{"formula": "reaction TaCp(NH)(CO)2* → TaCp(CO)2* + NH* on N-terminated ε-TaN(10-11)", "xc": "harmonic transition-state theory on rev-vdW-DF2", "remark": "this method missed its lab check on barriers; a pose with a barely broken bond is lower; the barrier may be far too high, as the path may not begin at the reactant's lowest pose; only an estimate, as no saddle converged", "log10 of the reverse rate coefficient in s⁻¹ per surface site at 300 °C, for unit coverages of the reacting species": 4.6}